Calculated properties

An O atom (neighbours Ga at 1.91 Å (which has 4 O), Zn at 1.92 Å (4 O), Ga at 1.94 Å (4 O), Zn at 2.43 Å (4 O); 2.71 Å from the defect) at an O vacancy (charge +2; the missing O was bonded to 2 In and 2 Zn; nearest metals In at 2.0 Å, Zn at 2.2 Å, Zn at 2.3 Å, Ga at 3.4 Å and Ga at 3.8 Å) in low-density amorphous InGaZnO₄ (5.24 g/cm³) (broadened by 1 eV, energy scale aligned to the experimental peak of ZnO) was studied in LAK with a full core hole on r2SCAN geometries (remark: such values missed their lab check; a learned potential made the glass; includes a lasting rearrangement of the glass), where its O K-edge onset energy (σ = 0.25 Mb) equals 532.32 eV, its center of gravity of the O K-edge absorption from 528 to 548 eV equals 538.87 eV, its oxygen K-edge absorption peak energy (1st of 4 peaks) equals 534.2 eV, its E_peak (O K-edge XAS, 2nd of 4 peaks) equals 538.7 eV, its O K-edge photoabsorption peak location (no. 3 of 4) equals 542.4 eV and its X-ray absorption peak energy Ep (O K edge, 4th of 4 peaks) equals 545.0 eV.